First-principles data

Task: estimate the HSE06 result for the (110) surface of tetragonal MgPt2Al (P4/mmm, tetragonal) (thickness t = 6.1 Å).
Answer: DOS within ~0.2 eV of E_F 0.357 states/eV per atom

Task: estimate the LDA result for an atomically thin sheet of monoclinic NbWS4 (Cm, monoclinic) (1 monolayer).
Answer: DOS within ~0.2 eV of E_F 0.456 states/eV per atom

Task: estimate the r2SCAN result for the (010) surface of monoclinic MgHf5N6 (C2/m, monoclinic) (thickness t = 9.5 Å).
Answer: DOS within ~0.2 eV of E_F 0.393 states/eV per atom

Task: estimate the PBEsol result for the (11-20) surface of rhombohedral Bi2SbTe (R-3m, rhombohedral) (thickness t = 13.8 Å) (remark: doubtful).
Answer: DOS within ~0.2 eV of E_F 0.296 states/eV per atom

Task: estimate the r2SCAN+SOC result for the (110) surface of tetragonal MoRu2Al (P4/mmm, tetragonal) (thickness t = 8.4 Å).
Answer: DOS within ~0.2 eV of E_F 0.741 states/eV per atom

Q: What does PBEsol give for the (110) surface of tetragonal TiRu5Si4 (P4/mmm, tetragonal) (thickness t = 6.2 Å)?
A: The DOS within ~0.2 eV of E_F is 0.618 states/eV per atom.

Q: What does HSE06 give for the (100) surface of NiAu5 (C2/m) (13.1 Å film)?
A: The DOS within ~0.2 eV of E_F is 0.328 states/eV per atom.

Q: What does MS-PBEl give for a film, in (001) orientation, of MgScNi (thickness ≈ 8 Å, indices referred to the ordered cell, Zn substituted for the outermost Mg)?
A: The DOS within ~0.2 eV of E_F is 0.831 states/eV per atom.